PbCu3O4 (No. 223); r2SCAN+U; magnetization M 0.00 μB per atom
Y2SiPoO4 (Pbcm); r2SCAN; bulk modulus K 116 GPa
Mg9Co3Ga4O9 (No. 123); r2SCAN; volume 10.3 A^3/atom
Ra2ZnTeO6 (No. 186); r2SCAN; modulus of rigidity 53 GPa; Young's modulus 135 GPa
Lu4Hf2Ta4SiC8 (No. 10); r2SCAN; magnetization M 0.00 μB per atom
Zn9Se8Cl2 (No. 6); r2SCAN+rVV10; magnetization M 0.00 μB per atom
Sc5Te4Se4 (P-1); r2SCAN; magnetization M 0.00 μB per atom
Li5Cd2N3 (No. 166); r2SCAN; modulus of rigidity 35 GPa; Young's modulus 92 GPa
double perovskite Pb2MgTeO6 (No. 148), (01-12)-oriented surface; r2SCAN+rVV10; surface energy γ 1.11 J m-2
Fe3Al3Si2 (No. 52), (013)-oriented surface; r2SCAN (remark: on (013), N next to Al and Fe, H to Fe); activation barrier E_a for NH3(ads) dissociation calculated with the r2SCAN functional 0.51 eV; r2SCAN dissociative adsorption energy of NH3 (adjacent fragments) -1.73 eV; r2SCAN transition-state energy for NH3 dissociation -0.55 eV
CsAlTe2 (No. 15); HSE06; computed smallest direct gap 3.08 eV; computed E_gap with SO coupling 2.76 eV
Mg4HfSn4GeF30 (No. 1); r2SCAN; volume 14.1 A^3/atom
Ni3Th9O16 (No. 164), neutral O vacancy defect; r2SCAN; change in net spin moment caused by a single vacancy 0.00 Bohr magnetons
KTa2Mo2Si8N16 (No. 63); r2SCAN; bulk modulus K 98 GPa
TiTa2C2 (No. 166), (0001)-oriented surface; r2SCAN; surface energy γ 3.13 J m-2
Bi4AuTe3 (R-3m); r2SCAN+D4; elongation of the equilibrium crystal shape 1; flatness of the equilibrium crystal habit 2.28; largest {hkl} Wulff area fraction 51 %; Wulff-averaged surface energy 0.29 J m-2; E_f of a 5 nm nanoparticle -0.038 eV per atom
Mg6Sb2Te3 (No. 119); r2SCAN+rVV10; computed VBM–CBM gap 1.84 eV
Ca2NiCoN2 (No. 136); r2SCAN; largest atomic magnetic moment 1.20 Bohr magnetons; saturation magnetisation μ_0M_s 0.13 T; abs((N_↑ − N_↓)/(N_↑ + N_↓)) at E_F 99 %; energy gain of the FM state over the most stable alternative spin configuration 18 meV per magnetic atom
double perovskite La2NiTiO6; r2SCAN; volume 12.1 A^3/atom
CsCl-type ruthenium monosilicide, (110)-oriented surface, slab: large; r2SCAN; adsorption energy E_ads of C at the r2SCAN level 2.77 eV; adsorption energy E_ads of O at the r2SCAN level -0.16 eV; difference in adsorption energies (C minus O) at the r²SCAN level 2.93 eV
VW (Pm-3m), (100) surface; r2SCAN; surface energy γ 3.74 J m-2
Na3SeF (No. 221); HSE06; E_form -1.80 eV per atom
YGe3 (No. 63), (150)-oriented surface; r2SCAN; surface energy γ 0.96 J m-2
MgZrS2 (No. 194), (10-14)-oriented surface; r2SCAN; work function φ 3.16 eV